DFT results

We ran one-shot HSE06 on r2SCAN+rVV10 orbitals and geometries on a free-standing (011) film of 8 cation layers cut from polar orthorhombic (Pca21) Hf0.5Zr0.5O2 (polar axis c, Hf and Zr in alternate planes, bare, faces named by its polarization as cut) (remark: not checked against measurements) and found that its bulk energy difference ΔE, parent phase minus monoclinic (P21/c) phase is 66.1 meV per cation.
When a Pca2_1 ZrO2 (101) slab in vacuum (8 cation layers) (polar c axis, 1×2 supercell, 3 F⁻ adsorbed on the positive surface and as many O replaced by F on the negative surface per 74 Å² cell) is calculated with r2SCAN on r2SCAN+rVV10 geometries (remark: not checked against measurements), the bulk energy difference ΔE, parent phase minus monoclinic (P21/c) phase is 50.0 meV per cation and the E_vac(P+ face) − E_vac(P− face) is 1.19 eV.
We ran HSE06 on r2SCAN+rVV10 geometries on a free-standing (100) film of 3 cation layers cut from polar orthorhombic (Pmn21) HfO2 (indexed on a 3.4 × 5.1 × 3.8 Å cell, bare) (remark: not checked against measurements) and found that its bulk energy difference ΔE, parent phase minus monoclinic (P21/c) phase is 135.6 meV per cation.